When NaCo₂Si₃ (Cmcm) is calculated with r2SCAN+rVV10, the volume is 14.0 Å³/atom.
When HgSb₄Te₇ (P3̄m1) is calculated with r2SCAN+D4, the volume is 32.1 Å³/atom.